Q: What does PBEsol on rescaled r2SCAN geometries give for a pair of carbon and hydrogen interstitials in cubic Co [Fm-3m] (108 atoms in the defect-free supercell) (remark: not checked against measurements; only an order of magnitude, with no vibrational entropy)?
A: The log10 of the equilibrium pairing constant (the pairs' concentration over the product of the lone atoms', all per host atom, in dilute solution at 100 °C) is 1.5 and the log10 of the equilibrium pairing constant (the pairs' concentration over the product of the lone atoms', all per host atom, in dilute solution at 400 °C) is 1.4.